r²SCAN+rVV10+SOC run on Hf₂PdAu₃ (110) (P4mm, no. 99), 4.9 Å thin film finished: mean density of states in a window of roughly ±0.2 eV centred on EF = 0.653 states/eV per atom
r2SCAN meta-GGA run on RbKAuAs (Ama2), (110) surface, 4.9 Å film finished: valence band maximum below the vacuum level = 2.30 eV
AM05 run on NiAs-type SnCu finished: mean density of states in a window of roughly ±0.4 eV centred on EF = 0.318 states/eV per atom
PBEsol+DMFT run on TaMn₂Si (Fm3̄m, no. 225), substitutional gallium impurity at the silicon site (Ga_Si), substituted fraction x = 1/8 finished: largest screened d-shell local moment in the paramagnetic phase = 0.474 μB, max. d-shell μ_inst = 1.876 μB
r²SCAN+rVV10 run on β-Sr₂SiO₄, substitutional iridium impurity at the silicon site (Ir_Si), substituted fraction x = 1/4 (remark: doubtful: the result may have an error that comes from the set-up or the analysis) finished: largest atomic spin magnetic moment = 1.300 μB
BLYP run on Hf₃Zr₃NbN₈ (R3̄m, no. 166) finished: mean density of states in a window of roughly ±0.4 eV centred on EF = 0.323 states/eV per atom
r2SCAN meta-GGA run on Sn4Ge3Si3 (Cm), Bi substituting for Ge (site 1 of 3), 1 in 9 (remark: doubtful: it includes the strain energy of another functional's geometry) finished: ΔE_sub = 0.71 eV
PET-OMat-S (machine-learned potential) run on V2W (Fd-3m), Mn substituting for V, 1 in 16 finished: ΔE_sub = -0.20 eV
WC run on SrZnRhSn2 (P4/nmm), (100) surface, 9.1 Å film finished: mean density of states in a window of roughly ±0.2 eV centred on EF = 0.559 states/eV per atom
HSE06 hybrid DFT run on MoPt₂Cu (110) (P4/mmm, no. 123), 7.8 Å thin film finished: work function Φ = 4.85 eV
SevenNet-l3i5 (machine-learned potential) run on Mn₃Fe₄ (C2/m, no. 12) finished: atomic volume = 11.2 Å^3/atom
DFT-LDA run on SrZn₂AlSi (I4mm, no. 107) finished: mean density of states in a window of roughly ±0.4 eV centred on EF = 0.253 states/eV per atom